First-principles data

| crystal | case | theory | remark | result |
|---|---|---|---|---|
| bare TiN(100) | C atom (bonded to H and 2 N) of intact adsorbed imidazole, coverage 0.86 per nm² | r²SCAN ΔSCF on r²SCAN+rVV10 geometries | not checked against measurements | initial-state part of the C 1s shift (relative to C bonded to H and 2 N in gaseous imidazole, after adding the adsorbate-free surface's work function) 1.19 eV |
| adsorbate-free Ru(0001) | C atom (in C14H16Ru; bonded to 2 H and 2 C; one of 2 alike) of reacted Ru(EtCp)2 (split into C14H16Ru (on Ru) and 2 × H (on Ru)), adsorbate coverage of 0.99 per nm² | r²SCAN ΔSCF on r²SCAN+rVV10 geometries | not checked against measurements; other products may be lower | initial-state part of the C 1s shift (relative to C bonded to 2 H and 2 C in gaseous Ru(EtCp)2, after adding the adsorbate-free surface's work function) 1.67 eV |